Simulation summary

Formula  Space group  Case  Functional  Remark  Result
Ir2NiAu2  R-3m  on the lattice of Ir2Cu2Ni  r²SCAN  -  lowest optical phonon at the zone centre (negative if imaginary) 71.46 cm⁻¹
La4Pt2CuAg5  Fmm2  -  PET-OMat-S (machine-learned potential)  -  energy of formation -0.50 eV per atom
MgHgS2  R-3m, No. 166  -  GGA-PBEsol  without LO-TO splitting  top optical phonon 383 cm⁻¹
MgAg2SiSe4  I-42m, No. 121  ε_[001] = +3%, uniaxial  N12-SX  -  calculated smallest direct gap 1.893 eV; energy relative to the unstrained cell 2.402 meV/atom; uniaxial stress, positive in tension 1.076 GPa